Calculated properties

rock-salt CaS
functional: diffusion Monte Carlo on cohesion (with LDA's fixed nodes, against r2SCAN+rVV10)
ΔE_coh (DMC − DFT): -0.29 eV/atom

LiFeAlH6 (space group P63)
functional: DFT-r2SCAN
G-modulus: 31 GPa
Young modulus: 76 GPa

Nb3Se4 (space group P6_3/m)
functional: DFT-r2SCAN
formation energy: -1.03 eV/atom

CaAl2Ge2O8 (0001) surface (space group P-3)
functional: DFT-r2SCAN
remark: may be polar
surface formation energy: 2.39 J m-2

Mg2Rh3Bi (space group P-3m1)
functional: DFT-r2SCAN
V/N: 16.0 Å3/atom

ErCu4Hg (space group F-43m)
functional: DFT-r2SCAN
B_0: 124 GPa

Mg4TeSe2S (space group P-4m2)
functional: DFT-HSE06
calculated E_gap: 2.82 eV

CePtSb (space group F-43m)
functional: DFT-r2SCAN
density: 9.82 g/cc
ΔE vs. competing phases: -63 meV atom⁻¹
cohesive energy E_c: 5.33 eV/atom